CuAu-ordered copper indium sulfide [P-4m2, #115], Cd_In defect, 1 in 8 by r²SCAN -> lattice parameter a 3.930 Å, cell length c 5.494 Å, average nearest-neighbor distance at the 4-coordinate dopant site 2.524 Å, ΔV_atom/V_atom -0.033 %
Ca2LaNbO6 [R3, #146], Hf_Nb defect, 1 in 4 by HSE (remark: doubtful: the k-mesh, or the interpolation on it, may be too coarse) -> calculated widest band gap in the vicinity of the Fermi level 3.677 eV, calculated energy separation between the highest filled and lowest empty states 1.645 eV
CsKUBr6 [F-43m] by MS-PBEl (remark: doubtful: it includes the strain energy of another functional's geometry) -> formation enthalpy -1.56 eV per atom
PbCdSTe(11-20) slab [R3m, #160], 4.2 Å film by AM05 (remark: doubtful: it includes the strain energy of another functional's geometry) -> E_surf 0.16 J m⁻²
HfNi2As2 [P-3m1, #164] by MACE-MPA-0 (machine-learned potential) -> formation enthalpy -0.60 eV per atom
Pt5S5Se3Te2 [P3m1, #156], I_Se defect (site 1 of 3), 1 in 9 by rVV10 -> average DOS within approximately ±0.4 eV of the Fermi level 0.336 states/eV per atom
Sc2Pt4AlSi [Amm2], (010) surface, 3.5 Å film by PET-OMat-S (machine-learned potential) -> E_surf 1.54 J m⁻²
Sn3PtS7Se [Cm, #8], Sb_Sn defect (next to 6 S), 1 in 6 by HSE12s -> calculated energy separation between the highest filled and lowest empty states 0.000 eV